Formula & Space group & System & Method & Remark & Y 3d binding energy minus that of yttrium substituting for aluminum in charge state 0 [eV] & Initial-state term of ΔE$_{B}$(Y 3d) (reference: Y on the Al site, defect charge 0) [eV] & Final-state relaxation contribution to the Y 3d BE shift (reference: Y on the Al sublattice at charge 0) [eV] \\
\hline
wurtzite AlN & P63mc & Y on Al's site next to a vacancy of N, charge +1, atom: Y with 4 N at 2.15 to 2.85 Å, part of the defect & r2SCAN ΔSCF & such values missed their lab check, which had only other elements & 0.88 & 1.13 & -0.25 \\